With PET-OMat-S (machine-learned potential), we obtain for Fe3Ga2Al (P4/mmm, No. 123) a bulk modulus of 162 GPa. Calculations on Ag2ZnPbTe4 (I-42m, No. 121) with SevenNet-l3i5 (machine-learned potential) (remark: without LO-TO splitting) yield a highest phonon wavenumber at q = 0 (without LO–TO splitting) of 162 cm^-1.